Simulation summary

clean Ni(111), ordered monolayer of the thiol C11H24OS (R-SH → RS* + ½ H2, R = 11-hydroxyundecyl), molecules packed at 3.85 per nm², 1 to a cell by optB88-vdW on rev-vdW-DF2 geometries (remark: not checked against measurements; uncertain by about 0.2 μB) => change in the ferromagnetic slab's spin moment on coating -0.3 μB per molecule